First-principles data

Within optB86b-vdW, La2Pd4Al3Si (space group P-4m2) (on the lattice of La2Pd4Ga3Si) (remark: doubtful) is found to have a DOS within ~0.2 eV of EF of 0.614 states/eV per atom.

Within r²SCAN-L, monoclinic Ca₂MoAgO₆ (space group C2/m, No. 12) is found to have a DOS within ~0.2 eV of EF of 0.366 states/eV per atom.

Within DFT-HSE06, orthorhombic Au₂GaAl₂ (space group Cmc2₁, No. 36) (remark: doubtful) is found to have a DOS within ~0.2 eV of EF of 0.251 states/eV per atom.

Within r²SCAN+rVV10, 1T-tungsten disulfide is found to have a DOS within ~0.2 eV of EF of 0.372 states/eV per atom, an average band velocity magnitude at EF of 4.514 10⁵ m/s, a GH of 37.46 GPa, a VRH-averaged elastic modulus E of 90.68 GPa, an energy difference ΔE with respect to the trigonal prismatic 2H phase of 315.7 meV/atom and a Poisson's ratio (Voigt–Reuss–Hill average) of 0.210. As measured, WS2 (P63/mmc) has a Young's modulus of 302.4 GPa (monolayer).

tetragonal ZrHg₂Sb (space group I-4m2, No. 119) ((001)-plane biaxial strain: -2.4%, cell clamped out of plane) was studied in r²SCAN+SOC, where its DOS within ~0.2 eV of EF equals 0.444 states/eV per atom and its average band velocity magnitude at EF equals 4.842 10⁵ m/s.

Within OFR2, orthorhombic Co₄Ta₂Si₃Ge (space group Amm2, No. 38) is found to have a DOS within ~0.2 eV of EF of 0.482 states/eV per atom.

hexagonal TiMoCo₆ (space group P-6m2, No. 187) ((0001)-plane biaxial strain: -2%) was studied in DFT-r2SCAN, where its DOS within ~0.2 eV of EF equals 0.763 states/eV per atom, its strain-induced change in total energy equals 16.65 meV/atom and its direction-averaged in-plane stress σip (positive for tension) equals -12.23 GPa.

tetragonal Ca₂TaIr₄Si₃ (space group P-4m2, No. 115) was studied in DFT-HSE06, where its DOS within ~0.2 eV of EF equals 0.463 states/eV per atom, its GH equals 52.28 GPa, its VRH-averaged elastic modulus E equals 141.7 GPa, its second-order elastic constant C11 equals 199.8 GPa, its second-order elastic constant C12 equals 171.8 GPa and its second-order elastic constant C13 equals 116.2 GPa.

Within MS0, tetragonal VNi₃Se₄ (space group P-42m, No. 111) is found to have a DOS within ~0.2 eV of EF of 1.002 states/eV per atom.

Within DFT-HSE06, SmRuGe (space group P4/nmm) (on the lattice of SmFeGe) is found to have a DOS within ~0.2 eV of EF of 0.416 states/eV per atom, a spin polarization P close to the Fermi level of 10.34 % and a largest local magnetic moment (spin contribution) of 5.355 μB.

Within rMS-RPBEl, HfFeAl5 (space group P4/mmm) (-2.4% biaxial strain in the (110) plane) (remark: doubtful: the average over energy may be far from the value at the Fermi level itself, and can even change the other way) is found to have a DOS within ~0.2 eV of EF of 0.388 states/eV per atom.

NbMoB2 (space group Amm2) was studied in r²SCAN+SOC, where its DOS within ~0.2 eV of EF equals 0.373 states/eV per atom.